Simulation summary

crystal	symmetry	system	theory	remark	κ<sub>L</sub> (300 K, defect IFC perturbation only) [W/mK]
ZnInGaO4	R3m	As on Ga's site, ordered model, charge +2, no free-carrier scattering, 1e20 defects/cm³, averaged over directions	HSE06 (partly with r²SCAN force constants) + T-matrix and Boltzmann transport	the same calculation in r2SCAN missed its lab check on dopants that give free carriers; the defect's scattering is probably a little low; the real, disordered material conducts heat much less well	22.7